Computed values

## tetragonal Ba₂PbPdO₄ (space group #139)
r2SCAN results
reflectance at 589 nm: 37.79 %
refractive index at 589 nm: 3.618
extinction coefficient at 589 nm: 1.391
refractive index at 193 nm: 1.774
extinction coefficient at 193 nm: 0.907

## tetragonal Cs₂CdGeTe₄ (space group #121)
PET-MAD-S 1.6 (machine-learned potential) results
energy of formation: -0.79 eV per atom

## orthorhombic Sr₂CdPAs(110) (space group #36), 12.6 Å thick film
HSE06 results
surface energy: 0.90 J/m²

## Ca2Ir3ZnGa4 (space group P-4m2), neutral Ga-on-Ir antisite (4-fold site), 30-atom cell, from the pure elements
LDA results
remark: doubtful: it includes the strain energy of another functional's geometry
defect formation energy: 0.04 eV